Computed values

According to r2SCAN meta-GGA, IrCu2Al6 (P2/m) (at 8 GPa) has a lattice constant a of 4.970 Å, a lattice constant b of 4.124 Å, a lattice constant c of 6.776 Å, a density of 5.771 g/cm³, a mean distance to the nearest neighbour of 2.450 Å and a shortest distance from Al to its first shell of neighbours of 2.418 Å.
At the PET-OMat-S (machine-learned potential) level, cubic potassium fluorosilicate (uniaxial ε_[001] = +1.6%, ε_⊥ = 0) shows an energy relative to the unstrained cell of 0.376 meV/atom and a uniaxial stress, positive in tension of 0.478 GPa.
According to revPBE, Be2MgP2 (P-3m1, No. 164) has a lowest optical phonon at the zone centre (negative if imaginary) of 159.2 cm⁻¹.
According to PET-OMAD-S (machine-learned potential), ordered In0.5Ga0.5Sb (P3m1, No. 156) has a lowest optical phonon at the zone centre (negative if imaginary) of 33.88 cm⁻¹.
According to DFT (PBE), C (Fd-3m) (+0.5% biaxial strain in the (111) plane) has an energy relative to the unstrained cell of 0.657 meV/atom and a mean in-plane stress, positive in tension of 6.181 GPa.
At the PBE+D3(BJ) level, cinnabar-type mercury(II) oxide (remark: doubtful) shows a computed smallest direct gap of 1.295 eV.
At the DFT (PBEsol) level, Ga2NP (P3m1, No. 156) shows a formation energy of -0.24 eV per atom.
According to PET-OMat-S+D3(BJ) (machine-learned potential), ordered Hg0.25Zn0.75Te (P3m1, No. 156) has a volume of 29.9 Å³ per atom.
At the DFT (PBEsol) level, FeSc2O3S (P-6m2, No. 187) (AFM stacking of FM (10-10) layers) shows a net magnetic moment of 0.00 μB per atom.
At the DFT (PBEsol) level, titanium orthosilicate (TiSiO4) (F-43m, No. 216) (remark: doubtful) shows a hole mass (harmonic mean over directions) of 1.628 m_e.
At the DFT (PBEsol) level, Ni3Pt (C2/m, No. 12) shows a density of states within about 0.2 eV of the Fermi level of 1.631 states/eV per atom, a spin polarisation near the Fermi level of -71.80 % and a largest spin moment on one atom of 0.702 μB.
According to DFT-LDA, CuIn3S3Te2 (P-62m, No. 189) has a volume of 31.9 Å³ per atom.
At the MACE-MPA-0+D3(BJ) (machine-learned potential) level, SnSSe (P3m1) (on the lattice of GeSSe) shows a shear modulus (Hill average) of 25.77 GPa, a Young's modulus (Hill average) of 68.22 GPa, an elastic constant C11 of 176.2 GPa, an elastic constant C12 of 88.20 GPa, an elastic constant C13 of 20.48 GPa and an elastic constant C33 of 67.64 GPa.
At the rVV10 level, PdTiS4 (P2/m, No. 10) shows a shear modulus (Hill average) of 21.98 GPa, a Young's modulus (Hill average) of 56.38 GPa and a Poisson's ratio (Hill average) of 0.283.
When NbC (Fm-3m) is measured, the formation enthalpy is -33.2 kcal/mol (298 K). At the PET-OMat-S (machine-learned potential) level, rock salt niobium monocarbide shows a formation energy of -0.52 eV per atom.
According to DFT (PBE), an isolated sheet of ordered WSe1.5S0.5 (uniaxial Δa/a_0 = +3% at fixed transverse dimensions, with a the shortest lattice vector) has an ionization potential of 5.27 eV.